Formula & Symmetry & Functional & Calculated onset above band gap [eV] & Onset of direct absorption at 10 per μm [eV] & Direct absorption at 589 nm [per μm] & Efficiency of an ideal solar cell 0.5 μm thick by direct absorption [%] \\
\hline
SnPdTe$_{3}$ & C2/m & r2SCAN+rVV10 shifted to the HSE06 gap & 0.39 & 1.50 & 48 & 17.8 \\
TiMnKCl$_{6}$ & C2/c & r2SCAN+U+rVV10 shifted to the HSE06 gap & 0.26 & 4.79 & 0.00 & 2.6 \\